First-principles data

monoclinic calcium hafnium zirconium oxide Ca2HfZrO6 (P2_1/c, no. 14), fluorine incorporated on the oxygen sublattice, Wyckoff 4e, fractional coordinates (0.35, 0.04, 0.25), defect formation energy minimized over allowed chemical potentials by r2SCAN with HSE06 band edges (remark: further charges may be stable) => E_form at the VBM (q = +1) -3.94 eV, E_form at the VBM (q = 0) 1.46 eV, E_form at the VBM (q = -1) 7.74 eV